We ran a mean-field microkinetic model on RPBE//rev-vdW-DF2 (worse than guessing on published processes) on thermal ALD of Ru on Ru(0001) from Ru(CO)5, then H2 (doses: 10 Pa for 2 s then 100 Pa for 10 s, with 5 s purges) (remark: this model missed its lab check; the model has no sink for the precursor's carbon, so any that stays limits growth; unlimited, CVD-like growth from an endless supply of gas) and found that its net Ru GPC at 100 °C is 770 atoms/nm², its net Ru GPC at 200 °C is 130000 atoms/nm², its net Ru GPC at 300 °C is 140000 atoms/nm² and its net Ru GPC at 400 °C is 130000 atoms/nm².

When the recoil ejection of HfF from the surface of fluorinated monoclinic HfO2(001), with 7.6 bridging F per nm² (kick along the outward normal to the group HfF as a whole with ligands that it shared with its neighbours, which has 4 Hf-O, 1 Hf-F and 1 F-Hf bonds to the surface and whose Hf lies 1.13 Å below the highest atom, 1.06 nm² cell at 0 K) is calculated with r2SCAN molecular dynamics (remark: not checked against measurements; may be off, as the trajectory didn't conserve energy well), the estimated outward kinetic energy of the ejected HfF$_{2}$O after a recoil of 14.26 eV is 0.26 eV.

When an ordered monolayer of the thiol C2H6S (R-SH → RS* + H*, R = ethyl, H* on a surface anion) on bare (111) surface of Cu$_{2}$O (coverage 4.84 molecules nm⁻², 3 per surface cell) is calculated with rev-vdW-DF2 (remark: not checked against measurements; a non-stoichiometric surface may be more stable; the molecules pull a cation off the surface, and may etch it), the average reaction energy per adsorbate (uncoated surface and gas as reference, negative = favourable) is -1.81 eV and the energy change per unit area on reaction of the gas with the uncoated surface (negative if energy is released) is -8.7 eV/nm².

When CH$_{3}$C(CH$_{3}$)OH(ads) on Rh(111) is calculated with rev-vdW-DF2 (remark: this method missed its lab check), the formation energy taking CH$_{4}$(g), H$_{2}$O(g) and H$_{2}$(g) as reference states is 1.72 eV.

When the reaction MoO(OH)* → MoO* + OH* on Si-terminated hexagonal MoSi2(10-11) is calculated with rev-vdW-DF2 (remark: the barrier may be far too high, as the path may not begin at the reactant's lowest pose), the Mo–O distance in the transition state, breaking bond is 2.96 angstrom, the magnitude of the imaginary vibrational wavenumber at the saddle point, slab kept rigid is 135 1/cm, the net atomic Bader charges summed over the adsorbate in the transition state is -1.57 e and the zero-point energy correction to the forward activation energy is -0.03 eV.

When the aqueous cleavage of the Ga-P bond of GaCl2(H2O)-PH2 (a cluster model of GaP) by HCl (3 further explicit waters, etchant at 1 mol/L, its parts already together, a path on which the metal first binds the new group) is calculated with PBE0-D3(BJ)/SMD//B3LYP-D4 (remark: this method missed its lab check; in ωB97M-V/SMD it lies below a neighboring minimum, so is no barrier from that side; includes the metal's uptake of water; the metal may hold too few waters), the Gibbs energy ΔG of the Ga–P bond-breaking transition state TS3 at 25 °C referenced to infinitely separated reactants is -11.7 kJ mol⁻¹.

We ran r2SCAN+rVV10 on a 5-atom Ir cluster on the bare TiC(100) surface (unreacted with the surface) (remark: this method missed its lab check; a larger cell may hold a lower, longer shape; rests on an intact structure that is metastable against reacting with the surface) and found that its energy of the heaped or upright form less the flat-lying form is 0.33 eV.

We ran r2SCAN on a Ga atom (with a share of the trapped electrons; neighbours O at 1.84, 1.87 and 1.89 Å; nearest metal In at 2.82 Å; 1.68 Å from the defect) at an O vacancy (charge 0; the missing O was bonded to 1 In and 2 Ga; nearest metals Ga at 1.7 Å, In at 1.9 Å, Ga at 2.4 Å, In at 3.3 Å and Ga at 3.4 Å) in amorphous phase of InGaZnO$_{4}$ (3 K/ps quench) (remark: such values missed their lab check; a learned potential made the glass; the sign means little, as η is near 1) and found that its C_Q(⁷¹Ga) is 10.9 MHz and its EFG asymmetry parameter η is 0.90.

We ran optB88-vdW//rev-vdW-DF2 on C2 dissociation (C2* → 2 C*) over Ir(111) (remark: the same calculation in rev-vdW-DF2 missed its lab check) and found that its E$_{a}$ from the adsorbed reactant is 0.94 eV.

We ran PBEsol ΔSCF on r2SCAN+rVV10 geometries on a Zr atom (in a molecule with no bond to the surface; bonded to 4 N) of intact adsorbed Zr(NEtMe)4 on a-SiO$_{2}$ (4.1 Si-CH$_{3}$/nm²) (surface coverage 0.69 nm⁻²) (remark: its lab check passed, but had no case like this; one small patch, and a learned potential made the glass; its calibration, in a metal, may not carry over; less sure for a transition metal in a compound) and found that its E$_{B}$(Zr 3d5/2) (adsorbate-free surface E$_{vac}$ = 0, calibrated to one experimental line) is 184.19 eV.

When the reaction [C4H9O3P]H* + MoCl5 → [C4H9O3P]MoCl4* + HCl at a full inhibitor layer of butylphosphonic acid (bound by BuPO3H2 + OH* → PC4H10O3* + H2O; 4.7 per nm²) on amorphous Ta$_{2}$O$_{5}$ with 4.7×10¹⁴ OH/cm² (1.27 nm² periodic slab model) is calculated with r2SCAN+rVV10 (remark: an unconfirmed saddle; one patch of a glass that a learned potential made; the slab has a lower form), the q$_{Bader}$ of the reacting O atom at the transition state is -1.34 e, the q$_{Bader}$ of the reacting H atom at the transition state is 0.53 e, the q$_{Bader}$ of the reacting Mo atom at the transition state is 2.17 e and the q$_{Bader}$ of the reacting Cl atom at the transition state is -0.47 e.

We ran r2SCAN+rVV10 on the reaction Si-O + H2O → Si-OH + H-O of one molecule with one Si-O bond in amorphous SiO2 with one OH group to six Si (modelled as Si36O75H6) (mean over 3 typical bonds) (remark: this method missed its lab check on reaction energies; the glass is a bond-switching model) and found that its Δ$_{r}$E relative to the infinitely separated molecule and glass, negative if exoergic is 0.11 eV.

We ran rev-vdW-DF2 on an adlayer of Cp on Si-terminated C54-TiSi2(111) (periodic surface cell of 1.82 square nanometres) and found that its Φ at 3.3 adsorbates per nm² is 4.22 eV, its average Bader charge per adsorbate at a coverage of 3.3 nm⁻² is -0.59 e, its Φ at 3.9 adsorbates per nm² is 4.30 eV, its average Bader charge per adsorbate at a coverage of 3.9 nm⁻² is -0.60 e, its Φ at 4.4 adsorbates per nm² is 4.47 eV and its average Bader charge per adsorbate at a coverage of 4.4 nm⁻² is -0.61 e.

We ran r2SCAN on wurtzite Al0.75Sc0.25N with Y on 16.7% of the cation sites ((0001) film at -1% biaxial strain, one quasi-random Al28Sc12Y8N48 cell, lowest unconstrained path found for polarization reversal in 48 formula units) (remark: not checked against measurements) and found that its barrier height for polarization switching is 47.4 meV per formula unit.

When Ta(NH$_{2}$)F$_{3}$(ads) → Ta(NH$_{2}$)F$_{2}$(ads) + F(ads) on ε-TaN(10$\bar{1}$1) (N termination) is calculated with harmonic transition-state theory on r2SCAN+rVV10//rev-vdW-DF2 (remark: the same calculation in rev-vdW-DF2 missed its lab check on barriers), the log10(k$_{1}$/s⁻¹), forward step, T = 200 °C is 5.2, the log10(k$_{1}$/s⁻¹), forward step, T = 300 °C is 6.7, the log10(k$_{1}$/s⁻¹), forward step, T = 400 °C is 7.7 and the 300 °C reverse rate constant per site at unit coverages, log10(k/s⁻¹) is 1.5.

We ran r2SCAN+rVV10 on a zero-bias junction of FE Hf$_{0.5}$Zr$_{0.5}$O$_{2}$(001) (Pca2_1) with N-terminated TaN(111) on both sides (8 cation planes thick, ordered alloy, rock-salt TaN strained to fit the film, abrupt single-domain model, polarization counted from cubic fluorite, polarity named as it started, planes counted from the interface that the polarization points away from) (remark: not checked against measurements; the film didn't stay uniform, so its phase and any polarization are only the starting ones; an electrode reconstructed) and found that its PDOS of cation plane 7 at the Fermi level is 0.00052 per eV per cation and its PDOS of cation plane 8 at the Fermi level is 0.014 per eV per cation.